Calculated properties

Cs3SnF7 (space group P4/mbm); r²SCAN; number of electrons in occupied 2p states per F atom: 5.7; band center ε_2p − E_VBM of occupied F states: -2.85 eV
Ca2PaPuO8 (space group Cmmm); r²SCAN; number of electrons in occupied 5f states per Pu atom: 4.7; band center ε_5f − E_VBM of occupied Pu states: -2.14 eV; number of electrons in occupied 2p states per O atom: 4.6; band center ε_2p − E_VBM of occupied O states: -2.28 eV
KPbRhCl6 (space group P-31c); r²SCAN+rVV10; number of electrons in occupied 3p states per K atom: 6.0; band center ε_3p − E_VBM of occupied K states: -12.35 eV; number of electrons in occupied 6s states per Pb atom: 2.0; band center ε_6s − E_VBM of occupied Pb states: -6.50 eV; number of electrons in occupied 6p states per Pb atom: 1.2; number of electrons in occupied 4d states per Rh atom: 7.6
CaVP2O7 (space group P-1); r²SCAN+U; number of electrons in occupied 3d states per V atom: 3.4; band center ε_3d − E_VBM of occupied V states: -0.67 eV; number of electrons in occupied 3p states per P atom: 1.0; band center ε_3p − E_VBM of occupied P states: -7.73 eV; number of electrons in occupied 2p states per O atom: 4.9; band center ε_2p − E_VBM of occupied O states: -5.58 eV
BaAgP3O9 (space group P212121); r²SCAN; number of electrons in occupied 2p states per O atom: 5.0; band center ε_2p − E_VBM of occupied O states: -4.27 eV
ScNi4Rh (space group F-43m); r²SCAN; number of electrons in occupied 3d states per Sc atom: 1.9; occupied Sc 3d band center relative to the Fermi level: -2.39 eV; number of electrons in occupied 3d states per Ni atom: 8.8; occupied Ni 3d band center relative to the Fermi level: -2.07 eV; number of electrons in occupied 4d states per Rh atom: 8.4; occupied Rh 4d band center relative to the Fermi level: -2.32 eV
KAgAmTe3 (space group Cmcm); r²SCAN+rVV10; number of electrons in occupied 3p states per K atom: 6.0; occupied K 3p band center relative to the Fermi level: -13.83 eV; number of electrons in occupied 4d states per Ag atom: 9.8; occupied Ag 4d band center relative to the Fermi level: -4.18 eV; number of electrons in occupied 6d states per Am atom: 2.3; number of electrons in occupied 5f states per Am atom: 6.5
SrAg2O3 (space group Pmmn); r²SCAN; number of electrons in occupied 4d states per Ag atom: 9.4; occupied Ag 4d band center relative to the Fermi level: -4.03 eV; number of electrons in occupied 2p states per O atom: 5.1; occupied O 2p band center relative to the Fermi level: -3.17 eV
La3Pd4Zn7 (space group C2/m); r²SCAN; number of electrons in occupied 5d states per La atom: 2.6; occupied La 5d band center relative to the Fermi level: -2.41 eV; number of electrons in occupied 4f states per La atom: 0.2; occupied La 4f band center relative to the Fermi level: -1.88 eV; number of electrons in occupied 4d states per Pd atom: 9.4; occupied Pd 4d band center relative to the Fermi level: -3.27 eV
CeCo2Si2 (space group I4/mmm); r²SCAN; number of electrons in occupied 5d states per Ce atom: 2.6; occupied Ce 5d band center relative to the Fermi level: -2.80 eV; number of electrons in occupied 4f states per Ce atom: 1.0; occupied Ce 4f band center relative to the Fermi level: -0.59 eV; number of electrons in occupied 3d states per Co atom: 7.9; occupied Co 3d band center relative to the Fermi level: -1.92 eV
NaHgAuSe2 (space group Pccm); r²SCAN+rVV10; number of electrons in occupied 5d states per Hg atom: 10; band center ε_5d − E_VBM of occupied Hg states: -6.31 eV; number of electrons in occupied 5d states per Au atom: 9.6; band center ε_5d − E_VBM of occupied Au states: -3.19 eV; number of electrons in occupied 4p states per Se atom: 4.9; band center ε_4p − E_VBM of occupied Se states: -2.23 eV
Ta2W2O11 (space group C2); r²SCAN; number of electrons in occupied 5d states per Ta atom: 2.3; band center ε_5d − E_VBM of occupied Ta states: -3.85 eV; number of electrons in occupied 5d states per W atom: 3.0; band center ε_5d − E_VBM of occupied W states: -4.76 eV; number of electrons in occupied 2p states per O atom: 4.8; band center ε_2p − E_VBM of occupied O states: -2.89 eV
LaHfPt (space group P4/nmm); r²SCAN; number of electrons in occupied 5d states per La atom: 2.3; occupied La 5d band center relative to the Fermi level: -1.54 eV; number of electrons in occupied 4f states per La atom: 0.1; occupied La 4f band center relative to the Fermi level: -1.67 eV; number of electrons in occupied 5d states per Hf atom: 2.9; occupied Hf 5d band center relative to the Fermi level: -2.48 eV
Pb3Fe2(PO4)4 (space group P21/c); r²SCAN+U; number of electrons in occupied 3p states per P atom: 1.0; band center ε_3p − E_VBM of occupied P states: -5.07 eV; number of electrons in occupied 2p states per O atom: 5.1; band center ε_2p − E_VBM of occupied O states: -2.91 eV
CuTaSe3 (space group Pnma); r²SCAN; number of electrons in occupied 3d states per Cu atom: 9.6; band center ε_3d − E_VBM of occupied Cu states: -2.65 eV; number of electrons in occupied 5d states per Ta atom: 3.7; number of electrons in occupied 4p states per Se atom: 4.5; band center ε_4p − E_VBM of occupied Se states: -3.19 eV
Fe6Ni5Rh (space group Cmmm); r²SCAN; number of electrons in occupied 3d states per Fe atom: 6.7; occupied Fe 3d band center relative to the Fermi level: -3.03 eV; number of electrons in occupied 3d states per Ni atom: 8.8; occupied Ni 3d band center relative to the Fermi level: -2.29 eV; number of electrons in occupied 4d states per Rh atom: 8.5; occupied Rh 4d band center relative to the Fermi level: -2.93 eV
Nb5RuIr4 (space group P4/mmm); r²SCAN; number of electrons in occupied 4d states per Nb atom: 4.1; occupied Nb 4d band center relative to the Fermi level: -2.72 eV; number of electrons in occupied 4d states per Ru atom: 7.3; occupied Ru 4d band center relative to the Fermi level: -2.58 eV; number of electrons in occupied 5d states per Ir atom: 7.9; occupied Ir 5d band center relative to the Fermi level: -3.26 eV
La2Ga7Al (space group P-4m2); r²SCAN; number of electrons in occupied 5d states per La atom: 2.1; occupied La 5d band center relative to the Fermi level: -2.95 eV; number of electrons in occupied 4f states per La atom: 0.2; occupied La 4f band center relative to the Fermi level: -1.52 eV; number of electrons in occupied 4s states per Ga atom: 1.0; occupied Ga 4s band center relative to the Fermi level: -7.16 eV
PbGa2Br4 (space group Cmmm); r²SCAN+rVV10; number of electrons in occupied 4p states per Br atom: 5.3; band center ε_4p − E_VBM of occupied Br states: -3.34 eV
Sc4C2ON (space group I-4m2); r²SCAN; number of electrons in occupied 3d states per Sc atom: 1.6; occupied Sc 3d band center relative to the Fermi level: -2.29 eV; number of electrons in occupied 2p states per C atom: 3.4; occupied C 2p band center relative to the Fermi level: -1.29 eV; number of electrons in occupied 2p states per O atom: 5.0; occupied O 2p band center relative to the Fermi level: -4.75 eV
Zr2Al5Si (space group Pbam); r²SCAN; number of electrons in occupied 4d states per Zr atom: 3.5; occupied Zr 4d band center relative to the Fermi level: -2.94 eV; number of electrons in occupied 3p states per Al atom: 2.1; occupied Al 3p band center relative to the Fermi level: -4.19 eV; number of electrons in occupied 3p states per Si atom: 2.7; occupied Si 3p band center relative to the Fermi level: -4.19 eV
La2AuAs (space group Cmcm); r²SCAN+rVV10; number of electrons in occupied 5d states per La atom: 2.1; number of electrons in occupied 4f states per La atom: 0.2; occupied La 4f band center relative to the Fermi level: -2.08 eV; number of electrons in occupied 5d states per Au atom: 9.5; occupied Au 5d band center relative to the Fermi level: -4.95 eV; number of electrons in occupied 4s states per As atom: 1.5
FeRu2(CO)6Cl6·8H2O (space group P-1); r²SCAN+U+rVV10; number of electrons in occupied 3d states per Fe atom: 6.2; band center ε_3d − E_VBM of occupied Fe states: -3.01 eV; number of electrons in occupied 4d states per Ru atom: 6.8; band center ε_4d − E_VBM of occupied Ru states: -4.40 eV; number of electrons in occupied 1s states per H atom: 0.4; band center ε_1s − E_VBM of occupied H states: -8.70 eV
Sc4Cu2In5 (space group P2/m); r²SCAN; number of electrons in occupied 3d states per Sc atom: 1.9; occupied Sc 3d band center relative to the Fermi level: -1.75 eV; number of electrons in occupied 3d states per Cu atom: 9.6; occupied Cu 3d band center relative to the Fermi level: -3.61 eV; number of electrons in occupied 5s states per In atom: 1.2; occupied In 5s band center relative to the Fermi level: -5.71 eV